PET-OMAD-S (machine-learned potential) predicts that In3GaAl4P6As2 (No. 8) has a speed of sound (longitudinal, polycrystalline) of 5.473 km s⁻¹, a shear sound speed (polycrystalline) of 2.964 km s⁻¹ and a Debye temperature derived from elastic moduli of 347.4 K.